- amorphous In-Ga-O with In:Ga = 1:5, Ga atom (bonded to 5 O; 3.97 Å from the defect) at an O vacancy (charge +2; the missing O was bonded to 1 In and 2 Ga; nearest metals Ga at 2.2 Å, In at 2.3 Å, Ga at 2.7 Å, Ga at 2.9 Å and Ga at 3.3 Å): HSE06 on r2SCAN geometries (remark: such values missed their lab check; a learned potential made the glass) ⁷¹Ga NMR quadrupolar coupling parameter C_Q -8.7 MHz
- (110) surface of diamond covered with hydrogen except at the reaction site, reaction Cl* + H* → HCl(g) (recombinative desorption) at two bonded surface atoms (C-Cl and C-H), A = 1.07 nm² per surface cell: r2SCAN+rVV10 (remark: the saddle may be that of another motion) d(Cl–H) at the TS (bond formed) 1.28 angstrom, TS bond length of the C–H bond that is cleaved 4.17 angstrom, TS bond length of the C–Cl bond that is cleaved 4.09 angstrom, minimum possible magnitude of the imaginary frequency at the saddle point 133 cm⁻¹
- Mo3Al (space group Pm-3n), Ar trapped at a vacancy of Al, Ar next to 12 Mo: r²SCAN nearest Ar–Mo separation 2.64 angstrom, distance from Ar to the nearest ideal Al lattice site (vacant) 0.24 angstrom
- hydroxylated β-Ga$_2$O$_3$(010) surface with 5.8 terminal and 5.8 bridging OH groups per nm², F atom (in F6Mo; bonded to Mo; one of 4 alike) of reacted MoF6 (split into F5MoO (with O from the slab, on Ga) and F (on Ga)), 0.73 nm⁻² coverage: PBEsol ΔSCF on r2SCAN+rVV10 geometries (remark: its lab check passed, but had no case like this; other products may be lower) F 1s binding energy (referenced to the vacuum level of the adsorbate-free surface, calibrated to one measured line) 689.69 eV